According to r²SCAN-D4//ωB97X-D3(BJ), the gas-phase abstraction TiCpCl3 + GeH3 → TiCpCl2 + GeH3Cl (remark: the same calculation in ωB97M-V missed its lab check on transition metals' reaction enthalpies) has an enthalpy change of the reaction at 298 K of -29.3 kJ/mol. At the PW6B95-D3(BJ)//ωB97X-D3(BJ) level, the gas-phase conversion of InClI₂ to InI₃ via protonolysis by HI with release of HCl shows an enthalpy change of the reaction at 298 K of -30.5 kJ/mol. According to r²SCAN-D4//ωB97X-D3(BJ), the gas-phase oxygen transfer Rh(C2H4)2(acac) + N2O → RhO(C2H4)2(acac) + N2 (acac: acetylacetonate) (remark: the same calculation in ωB97M-V missed its lab check on transition metals' reaction enthalpies) has an enthalpy change of the reaction at 298 K of -35.5 kJ/mol. At the PBE0-D3(BJ)//ωB97X-D3(BJ) level, the gas-phase protolysis Pt(MeCp)(CH3)3 + PH3 → Pt(MeCp)(CH3)2(PH2) + CH4 (remark: the same calculation in ωB97M-V missed its lab check on transition metals' reaction enthalpies) shows an enthalpy change of the reaction at 298 K of -93.0 kJ/mol. According to ωB97M-V//ωB97X-D3(BJ), the ligand-exchange pathway from WO₂(CH₃)Cl + Al(CH₃)₃ to WO₂(CH₃)₂ + Al(CH₃)₂Cl in the gas phase (remark: not checked against measurements) has an enthalpy change of the reaction at 298 K of -36.2 kJ/mol, a Gibbs free energy of reaction at 100 °C and 1 bar of -37.4 kJ/mol, a Gibbs free energy of reaction at 200 °C and 1 bar of -37.8 kJ/mol, a Gibbs free energy of reaction at 300 °C and 1 bar of -38.3 kJ/mol and a Gibbs free energy of reaction at 400 °C and 1 bar of -38.7 kJ/mol. According to CCSD(T)//ωB97X-D3(BJ), the gas-phase conversion of BCl₃ to BBrCl₂ via protonolysis by HBr with release of HCl has an enthalpy change of the reaction at 298 K of 9.0 kJ/mol. According to ωB97M-V//ωB97X-D3(BJ), the gas-phase conversion of Hf(OH)I₃ to Hf(OH)₂I₂ via protonolysis by H₂O with release of HI (remark: this method missed its lab check on transition metals' reaction enthalpies) has an enthalpy change of the reaction at 298 K of -3.5 kJ/mol, a Gibbs free energy of reaction at 100 °C and 1 bar of -8.6 kJ/mol, a Gibbs free energy of reaction at 200 °C and 1 bar of -10.7 kJ/mol, a Gibbs free energy of reaction at 300 °C and 1 bar of -13.1 kJ/mol and a Gibbs free energy of reaction at 400 °C and 1 bar of -15.8 kJ/mol. At the r²SCAN-D4//ωB97X-D3(BJ) level, the ligand-exchange pathway from WO(C₂H₅)F₃ + Zn(C₂H₅)₂ to WO(C₂H₅)₂F₂ + Zn(C₂H₅)F in the gas phase (remark: not checked against measurements) shows an enthalpy change of the reaction at 298 K of 24.9 kJ/mol. At the ωB97M-V//ωB97X-D3(BJ) level, the gas-phase conversion of W(CH₃O)Cl₅ to W(CH₃O)₂Cl₄ via protonolysis by CH₃OH with release of HCl (remark: this method missed its lab check on transition metals' reaction enthalpies) shows an enthalpy change of the reaction at 298 K of -63.9 kJ/mol, a Gibbs free energy of reaction at 100 °C and 1 bar of -51.8 kJ/mol, a Gibbs free energy of reaction at 200 °C and 1 bar of -48.6 kJ/mol, a Gibbs free energy of reaction at 300 °C and 1 bar of -45.5 kJ/mol and a Gibbs free energy of reaction at 400 °C and 1 bar of -42.6 kJ/mol. According to CCSD(T)//ωB97X-D3(BJ), the gas-phase ligand exchange ZrF4 + SiH(CH3)3 → ZrHF3 + SiF(CH3)3 (remark: not checked against measurements) has an enthalpy change of the reaction at 298 K of 66.6 kJ/mol. According to ωB97M-V//ωB97X-D3(BJ), the ligand-exchange pathway from Mo(CH₂CHCH₂)₄ + Al(CH₃)₃ to Mo(CH₂CHCH₂)₃(CH₃) + Al(CH₂CHCH₂)(CH₃)₂ in the gas phase (remark: not checked against measurements) has an enthalpy change of the reaction at 298 K of 73.7 kJ/mol, a Gibbs free energy of reaction at 100 °C and 1 bar of 57.6 kJ/mol, a Gibbs free energy of reaction at 200 °C and 1 bar of 52.8 kJ/mol, a Gibbs free energy of reaction at 300 °C and 1 bar of 47.8 kJ/mol and a Gibbs free energy of reaction at 400 °C and 1 bar of 42.7 kJ/mol. According to CCSD(T)//ωB97X-D3(BJ), the gas-phase silylation reaction ReCl₅ + SiHCl₃ → Re(SiCl₃)Cl₄ + HCl (remark: not checked against measurements; strong spin-orbit coupling is left out; an atom bridges the metal and another atom in the product) has an enthalpy change of the reaction at 298 K of 45.6 kJ/mol.